Simulation summary

According to r²SCAN, the point defect B<sub>i</sub><sup>0</sup> in tetragonal SnGa<sub>3</sub>Zn<sub>4</sub>La<sub>2</sub> in P-4m2 (pure-element reservoirs, 30-atom supercell) has a formation energy E<sub>f</sub> of 2.79 eV.

At the PBEsol level, the point defect V<sub>F</sub><sup>0</sup> (2-fold site) in tetragonal TlMgCsF<sub>4</sub> in I4mm (pure-element reservoirs, 35-atom supercell) shows a formation energy E<sub>f</sub> of 5.28 eV.